Computed values

formula  symmetry  case  functional  result
Ca4SeS3  Pm-3m  -  DFT (PBEsol)  atomic volume 23.1 Å^3/atom
Ga4AlP2As3  I-4m2  (100) surface, 3.9 Å film  DFT (PBE)  ionization energy 5.37 eV